| Formula | Case | Method | Remark | Result |
|---|---|---|---|---|
| OH overlayer on the Al/Cu-terminated θ-CuAl$_{2}$(101) surface | cell cross-section 1.41 nm^2 | optB88-vdW//rev-vdW-DF2 | not checked against measurements; the surface itself rearranges; at best metastable in rev-vdW-DF2; may be far too high, as forms that rebuild the surface were set aside | mean formation energy per adsorbate (12.1 per nm², against H2O(g) and H2(g)) -1.40 eV |
| C adatoms on Al-terminated D023-ZrAl$_{3}$(110) | cell cross-section 1.47 nm^2 | r2SCAN+rVV10//rev-vdW-DF2 | not checked against measurements; lies above a mixture of thinner and denser layers in rev-vdW-DF2 | mean formation energy per adsorbate (2.0 per nm², against CH4(g) and H2(g)) 2.25 eV |